Calculations on monoclinic Mo5Al [C2/m] with HISS yield a theoretical E_gap of 0.00 eV. With PBEsol, we obtain for the (010) surface of orthorhombic K2AgVS4 [Fddd] (6.4 Å slab) an IP of 4.70 eV. Calculations on a neutral Y vacancy (V_Y) in hexagonal CaYNi2As2 [P63/mmc] (36-atom simulation cell) with r2SCAN yield a density of states N(E) averaged over approximately EF ± 0.4 eV of 0.588 states/eV per atom. With TASK, we obtain for the (10-10) surface of hexagonal ScIrGa [P-62m] (6.1 Å slab) (remark: doubtful) an E_vac − EF of 3.11 eV. Calculations on the (10-10) surface of Ra2SrPo3 [P-3m1] (13.1 Å film) with HSE06 (remark: doubtful: the cell's symmetry or starting geometry may have kept it from a lower structure) yield a theoretical Eg^dir of 1.157 eV. Calculations on neutral antisite S on the Se sublattice (S_Se) (site 4 of 4) in triclinic SnGe2SSe2 [P1] (vs. pure elements, 36 atoms/cell) with WC (remark: doubtful: it includes the strain energy of another functional's geometry) yield a defect formation enthalpy ΔHf of -0.02 eV. With r2SCAN, we obtain for orthorhombic InAlP2 [Aem2] an a of 8.052 angstrom, a unit-cell parameter b of 8.041 angstrom and a lattice constant c of 11.34 angstrom. With AM05, we obtain for hexagonal HfMnPd6 [P63/mmc] a density of states N(E) averaged over approximately EF ± 0.4 eV of 0.692 states/eV per atom, a spin polarisation of the electronic states near the Fermi level of 14.86 % and a maximum site-projected spin moment of 3.728 μ_B. Calculations on Sc2CoAl3 [P63/mmc] with LDA yield a density of states N(E) averaged over approximately EF ± 0.4 eV of 0.785 states/eV per atom. Calculations on the (11-20) surface of La3BiS2 [P-3m1] (6.4 Å film) with PBEsol yield an E_vac − EF of 3.01 eV. Calculations on a neutral Nb vacancy (V_Nb) (8-fold site) in tetragonal Nb6WRh [I4/mmm] (vs. pure elements, 32 atoms/cell) with r2SCAN+SOC (remark: doubtful: it includes the strain energy of another functional's geometry) yield a defect formation enthalpy ΔHf of 3.30 eV. With r2SCAN, we obtain for the (110) surface of orthorhombic V2FeGa [Ama2] (3.7 Å slab) a density of states N(E) averaged over approximately EF ± 0.2 eV of 0.841 states/eV per atom. With PBEsol, we obtain for a substitutional Ru impurity at the Fe site (Ru_Fe) (site 1 of 4) in rhombohedral Mn3Fe4 [R3m] (25% Ru doping) (remark: not the ground state; doubtful: the cells may be in different spin or electronic states, so their differences needn't come from the stated change) a density of states N(E) averaged over approximately EF ± 0.4 eV of 1.421 states/eV per atom. With r2SCAN+rVV10, we obtain for a neutral Br vacancy (2-fold site) in SnBr2 [Pnma] (24-atom cell) a theoretical largest spacing between adjacent energy levels near the Fermi level of 1.367 eV and a theoretical HOMO-LUMO gap of 0.667 eV. Experimentally, undoped SnBr2 (Pnma) has a band gap of 3.4 eV. Calculations on a two-dimensional crystal of triclinic Ti2PdS6 [P-1] (layer count 3) with HSE06+D3 yield a theoretical Eg^dir of 1.318 eV. Calculations on the (100) surface of tetragonal URu2Si2 [I4/mmm] (8.2 Å slab) with r2SCAN (remark: not the ground state) yield a theoretical E_gap of 0.00 eV. As measured, bulk URu2Si2 (I4/mmm) has a band gap of 0 eV (a metal, no gap).